Simulation summary

compound; symmetry; system; theory; result
TaNbRu₂; P4mm, #99; -; PBEsol; "a 3.030 angstrom; c 27.14 angstrom; ρ_calc 12.69 g cm⁻³; mean nearest-neighbour distance 2.687 angstrom; d_min(Ta–first shell) 2.637 angstrom; distance from Ta to its farthest first-shell neighbor 3.399 angstrom"
Ir3CuAl12; Pmm2; at 5 GPa; LDA; electronic DOS in a window of about ±0.4 eV centered on the Fermi energy 0.260 states/eV per atom
KBiCl₄; -; two-dimensional (2D) nanosheet; RPBE+D3; CBM depth below vacuum 4.50 eV
Zr3SiO8; P-43m; +1.2% uniaxial strain along [110]; PBEsol; "E_strain 1.065 meV per atom; tension-positive uniaxial stress 2.913 GPa"
Ag₂ZnGeS₄; I-42m, #121; lattice parameters set to Ag₂ZnSnS₄ values; r2SCAN; "mean nearest-neighbour distance 2.371 angstrom; average Ge-site bond length (4 nearest neighbors) 2.270 angstrom"
MgZnSe2; P3m1; -; r2SCAN; computed bandgap energy 2.24 eV
Co₄Ni₃Cu; Pmmm, #47; +3% strain along [010], no Poisson relaxation; LDA; magnetic moment 1.05 μB/atom
YAlN₂; P3m1, #156; -; SevenNet-l3i5+D3(BJ) (machine-learned potential); "c44 24.76 GPa; Voigt-Reuss-Hill Poisson ratio ν_VRH 0.366; longitudinal sound velocity vl (polycrystalline) 6.765 km s⁻¹; polycrystalline transverse sound velocity 3.107 km s⁻¹; Debye temperature (elastic) 430.2 K"